Computed values

## Ta2VO6 [P-31m, No. 162], (11-20)-oriented surface, 5.2 Å film
DFT (r2SCAN) results
surface formation energy: 1.43 J/m^2

## Sc2FeAl4Ge2 [I4/mmm, No. 139], (001)-oriented surface, 9.4 Å film
N12-SX results
remark: doubtful: it includes the strain energy of another functional's geometry
surface formation energy: 0.95 J/m^2

## RuCuAl2 [Fm-3m], (110) surface, 8.4 Å film
vdW-DF-C09 results
remark: doubtful: it includes the strain energy of another functional's geometry
surface formation energy: 1.90 J/m^2

## ordered RuGe0.5Si0.5 [Fm-3m, No. 225], (110)-oriented surface, 6.3 Å film
hybrid DFT (HSE06) results
remark: doubtful: it includes the strain energy of another functional's geometry
surface formation energy: 1.74 J/m^2

## La2Pd6Al [R-3m], (0001) surface, 11.6 Å film
hybrid DFT (HSE06) results
remark: doubtful: it includes the strain energy of another functional's geometry
surface formation energy: 0.88 J/m^2

## Y3Pd2Ga3Ge [P-62m], (10-10) surface, 12.7 Å film
SCAN+rVV10 results
remark: doubtful: it includes the strain energy of another functional's geometry
surface formation energy: 1.61 J/m^2

## Ta2Fe3Co [P6_3/mmc, No. 194], (10-10)-oriented surface, 4.1 Å film
DFT (r2SCAN) results
surface formation energy: 2.84 J/m^2

## AgSn [I4/m, No. 87], (100)-oriented surface, 15.9 Å film
DFT (PBEsol) results
surface formation energy: 0.69 J/m^2

## In2GaPSb2 [I-4m2, No. 119], (100)-oriented surface, 10.9 Å film
DFT (PBEsol) results
surface formation energy: 0.51 J/m^2

## IrCu3 [R-3m, No. 166], (11-20)-oriented surface, 3.9 Å film
MACE-MPA-0 (machine-learned potential) results
surface formation energy: 1.83 J/m^2

## La2YNi2B2N3 [I4/mmm, No. 139], (100)-oriented surface, 5.5 Å film
MACE-MPA-0 (machine-learned potential) results
surface formation energy: 1.51 J/m^2

## LuZn2 [Imma, No. 74], (110)-oriented surface, 7.3 Å film
DFT (r2SCAN) results
surface formation energy: 1.56 J/m^2

## La2Fe2Al2C [C2/m, No. 12], (010)-oriented surface, 6.3 Å film
HISS+SOC results
remark: doubtful: it includes the strain energy of another functional's geometry
surface formation energy: 1.63 J/m^2

## Cr2InCl6 [P-31m, No. 162], (11-20)-oriented surface, 6.2 Å film
DFT (r2SCAN) results
surface formation energy: 0.15 J/m^2

## Rh2Si [Pnma, No. 62], (010)-oriented surface, 7.8 Å film
MACE-MPA-0 (machine-learned potential) results
surface formation energy: 2.20 J/m^2

## La3Rh2In3 [C2/m, No. 12], (010)-oriented surface, 11.9 Å film
DFT (PBEsol) results
surface formation energy: 1.20 J/m^2

## RbAlPH [P6_3mc, No. 186], (11-20)-oriented surface, 5.9 Å film
DFT (PBEsol) results
surface formation energy: 0.55 J/m^2

## LaRhNiP2 [P4/nmm, No. 129], (100)-oriented surface, 8.1 Å film
DFT (PBEsol) results
surface formation energy: 1.37 J/m^2

## MgScPt [Pnma, No. 62], (001)-oriented surface, 16.5 Å film
DFT (r2SCAN) results
surface formation energy: 1.32 J/m^2

## Ca6NiAs2 [P-62m], (10-10) surface, 13.6 Å film
HISS results
remark: doubtful: it includes the strain energy of another functional's geometry
surface formation energy: 0.39 J/m^2

## Na4InBr5 [I4/m, No. 87], (100)-oriented surface, 9.6 Å film
DFT (LDA) results
remark: doubtful: it includes the strain energy of another functional's geometry
surface formation energy: 0.24 J/m^2

## NpPd2Si2 [I4/mmm], (100) surface, 4.0 Å film
PBEsol+SOC results
remark: not the ground state
surface formation energy: 1.76 J/m^2

## V2WMo2 [R-3m, No. 166], (0001)-oriented surface, 17.7 Å film
DFT (r2SCAN) results
surface formation energy: 3.28 J/m^2

## Pb5S3Te2 [R-3m], (010) surface, 8.7 Å film
SOGGA results
remark: doubtful: it includes the strain energy of another functional's geometry
surface formation energy: 0.35 J/m^2